First-principles data

protonolysis reaction WOF<sub>4</sub>(g) + HBr(g) → WOBrF<sub>3</sub>(g) + HF(g)
functional: PBE0-D3(BJ)//ωB97X-D3(BJ)
remark: the same calculation in ωB97M-V missed its lab check on activation energies
activation enthalpy at 298 K (from separated reactants, singlet path): 39.9 kJ/mol